According to B3LYP-D4/C-PCM with no outer waters, aqueous [La(C6H4O2)(H2O)7]⁺ (capped square antiprismatic, singlet, ligand bound by 2 phenolic O; ligand, in any protonation state: catecholate) has a highest vibrational wavenumber in the harmonic approximation of 3842 1/cm.
According to B3LYP-D4/C-PCM with no outer waters, [Au(C2O4)(OH)(H2O)]⁰(aq) (square planar, singlet, ligand bound by 2 carboxyl O; ligand, in any protonation state: oxalate) has a highest vibrational wavenumber in the harmonic approximation of 3752 1/cm.
According to B3LYP-D4/C-PCM with no outer waters, [Cu(C7H5O2)(H2O)2]⁰(aq) (T-shaped, singlet, ligand bound by 1 carboxyl O; ligand, in any protonation state: benzoate) has a highest vibrational wavenumber in the harmonic approximation of 3815 1/cm.
According to B3LYP-D4/C-PCM with no outer waters, [PO3(OH)]²⁻ in aqueous solution (tetrahedral, singlet) has a highest vibrational wavenumber in the harmonic approximation of 3783 1/cm.